{"formula": "gas-phase dissociative electron attachment e⁻ + GeHMeCl → GeHCl⁻ + CH3", "xc": "r2SCAN-D4//ωB97X-D3(BJ)", "remark": "not checked against measurements", "thermochemical threshold energy at 0 K [eV]": 0.34}
{"formula": "C2 adsorbate on a Sc/Si-terminated ScSi(010) slab (bulk axes c < a < b)", "xc": "rev-vdW-DF2", "remark": "this method missed its lab check", "formation energy (against CH4(g) and H2(g)) [eV]": 3.18}
{"formula": "Si", "case": "Zr_{Si}, uncharged defect, zirconium relaxed away from the ideal site", "xc": "PBEsol (partly with r2SCAN force constants) + T-matrix and Boltzmann transport", "remark": "the same calculation in r2SCAN missed its lab check; from a small supercell, whose images affect the defect strongly", "lattice thermal conductivity at 300 K (1e17 defects/cm³) [W/(m K)]": 131, "lattice thermal conductivity at 300 K (1e18 defects/cm³) [W/(m K)]": 125, "lattice thermal conductivity at 300 K (1e19 defects/cm³) [W/(m K)]": 99.4, "lattice thermal conductivity at 300 K (1e20 defects/cm³) [W/(m K)]": 52.0}
{"formula": "adsorbate-free Ir(111)", "case": "reaction GeH4 → GeH3* + H* (dissociative adsorption), periodic surface cell, 1.02 nm²", "xc": "RPBE//r2SCAN+rVV10", "remark": "not checked against measurements; other bonds change too", "reaction energy (from the separated reactants to the product) [eV]": -1.49}
{"formula": "clean (110) surface of RuAl", "case": "C atom (bonded to 3 H and C) of intact adsorbed HNEtMe, θ = 1.00 nm⁻²", "xc": "r2SCAN on r2SCAN+rVV10 geometries", "Bader charge of C (ground state) [e]": 0.00, "Bader charge of C (with the core hole, counting its charge) [e]": -1.11, "adsorbate's gain of Bader electrons with the core hole (which overstates the charge transfer)": 0.38}
{"formula": "Zn substituting for one Pd atom at a depth of 3.9 Å in Pd(100)", "xc": "rev-vdW-DF2", "remark": "this method missed its lab check on pure metals", "substitution energy (Zn taken from solid Zn, Pd returned to solid Pd) [eV]": -1.47}
{"formula": "AlN in the flat-layer P6_3/mmc-type hexagonal structure (planarity imposed), with Zn on 4.17% and Ti on 4.17% of cation sites", "case": "unstressed, disorder represented by a single Al₄₄Zn₂Ti₂N₄₈ quasirandom cell", "xc": "HSE06 on r2SCAN+rVV10 geometries", "remark": "this method missed its lab check", "calculated band gap (counting any defect levels) [eV]": 3.1}
{"formula": "the gas-phase reaction InH2(iBu) → InH3 + Me2C=CH2", "xc": "PBE0-D3(BJ)", "remark": "not checked against measurements", "activation enthalpy at 298 K (one step) [kJ/mol]": 121.8, "activation entropy at 298 K and 1 bar (one step) [J/(mol K)]": -14}
{"formula": "substitutional Ta on the Nb site at the 180° (112̄0) domain wall of LiNbO₃ (R3c)", "case": "on the Y wall with the defect in charge state 0 at (0, 0, 0) of the paraelectric parent's rhombohedral cell, one defect every 82 Å² of wall", "xc": "LDA on r2SCAN+rVV10 geometries", "remark": "not checked against measurements", "barrier for the wall to step through the defect (easier direction) [eV]": 0.128, "barrier for the wall to step through the defect (harder direction) [eV]": 0.129, "highest overall climb for the wall to pass the defect (easier direction) [eV]": 0.166, "highest overall climb for the wall to pass the defect (harder direction) [eV]": 0.167, "barrier for the same area of wall without the defect [eV]": 0.141}
{"formula": "a-InGaZnO₄", "case": "In atom (bonded to 6 O; 3.77 Å from the defect) at an O vacancy (charge 0; the missing O was bonded to 1 In, 1 Ga and 2 Zn; nearest metals In at 1.7 Å, Ga at 1.7 Å, Zn at 2.4 Å, Zn at 2.8 Å and In at 3.6 Å)", "xc": "r2SCAN meta-GGA", "remark": "not checked against measurements; a learned potential made the glass; with the core hole its sign may differ", "initial-state In 1s binding-energy shift (relative to its element's mean in the defect-free film) [eV]": -0.25, "initial-state In 1s binding-energy shift (relative to the same atom without the defect) [eV]": 0.00}
{"formula": "arsenic dangling bond (backed by two gallium atoms and one indium atom) with added fluorine near the interface of In₀.₅Ga₀.₅As(110) with Al₂O₃", "case": "0.6 Å inside In₀.₅Ga₀.₅As from interface 1, the top In₀.₅Ga₀.₅As (110) surface capped by Al₂O₃", "xc": "r2SCAN meta-GGA", "remark": "one site in one model; the defect moves or rebonds away from this site; the site was built around H, so may be tight; a lower structure may be missing; the passivant doesn't stay bonded at the defect; not checked against measurements", "binding energy (positive if bound) relative to a free F atom (charge 0 before and after) [eV]": 4.80, "binding energy (positive if bound) relative to a free F atom (charge -1 before and after) [eV]": 4.71, "binding energy (positive if bound) relative to a free F atom (Fermi level at the VBM of In0.5Ga0.5As) [eV]": 5.02, "binding energy (positive if bound) relative to a free F atom (Fermi level at mid-gap of In0.5Ga0.5As) [eV]": 5.11, "binding energy (positive if bound) relative to a free F atom (Fermi level at the CBM of In0.5Ga0.5As) [eV]": 5.21}
{"formula": "SiC", "sg": "F4̄3m, No. 216", "case": "struck C lattice atom, primary knock-on atom with 4 bonds to Si, given 39.1 eV of kinetic energy along [0.32 -0.48 1], 26° from head-on with a bonded neighbor, aimed 0.8 Å wide of the Si atom 1.7 Å ahead, one 184-atom simulation at 0 K", "xc": "r2SCAN molecular dynamics", "potential energy over the perfect crystal's (at 2.25 fs) [eV]": 5.52, "potential energy over the perfect crystal's (at 3.16 fs) [eV]": 11.64, "potential energy over the perfect crystal's (at 5.16 fs) [eV]": 18.50, "potential energy over the perfect crystal's (at 7.05 fs) [eV]": 11.48, "potential energy over the perfect crystal's (at 10.97 fs) [eV]": 13.39, "potential energy over the perfect crystal's (at 15.82 fs) [eV]": 19.41}